Calculated properties

At the HSE06 level, YCd7Se8 (space group Fmm2) (close pair) (remark: doubtful: it includes the strain energy of another functional's geometry) shows an interaction energy of the pair (negative for attraction) of 0.906 eV.
According to PBEsol, LiW₁₅ (space group Cmmm) (intermediate pair) (remark: doubtful) has an interaction energy of the pair (negative for attraction) of 0.430 eV.
At the rMS-RPBEl level, Mg₇CdRh₄ (space group Imma) (dopants far apart) (remark: doubtful: it includes the strain energy of another functional's geometry) shows an interaction energy of the pair (negative for attraction) of 0.015 eV.
At the PET-OMat-S (machine-learned potential) level, MoGe₅N₈ (space group Pmna) (dopants far apart) shows an interaction energy of the pair (negative for attraction) of -0.033 eV.
At the r2SCAN level, Ag₁₃Al₂Ga₁₁O₂₆ (space group P1̄) (dopants far apart) shows an interaction energy of the pair (negative for attraction) of -0.004 eV.
According to PBEsol, In3Ga6As8Te (space group R3m) (far pair) (remark: doubtful) has an interaction energy of the pair (negative for attraction) of 0.239 eV.
According to rVV10, As₁₄Au₂Te₁₉ (space group P1) (intermediate pair) (remark: doubtful: the cells may differ in a second way, such as a distortion that only some of them made, so their differences needn't come from the stated change) has an interaction energy of the pair (negative for attraction) of -0.285 eV.
At the CHGNet 0.3.0 (machine-learned potential) level, Mg₄B₁₅Ge (space group Cm) (intermediate pair) shows an interaction energy of the pair (negative for attraction) of -0.103 eV.
At the PET-OMat-S+D3(BJ) (machine-learned potential) level, Bi₂CN₁₇ (space group P1) (intermediate pair) shows an interaction energy of the pair (negative for attraction) of -0.112 eV.
At the MS0 level, Sr₄Sn₂PO₇ (space group Cmm2) (dopants far apart) (remark: doubtful: it includes the strain energy of another functional's geometry) shows an interaction energy of the pair (negative for attraction) of -0.860 eV.
According to PET-MAD-S 1.6 (machine-learned potential), Ru₇SSi₈ (space group P1) (intermediate pair) (remark: doubtful: a label or description may not fit the structure that was computed) has an interaction energy of the pair (negative for attraction) of -0.088 eV.
At the HISS level, ScTa₅Nb₁₀C₈ (space group P3m1) (intermediate pair) (remark: doubtful: it includes the strain energy of another functional's geometry) shows an interaction energy of the pair (negative for attraction) of 0.055 eV.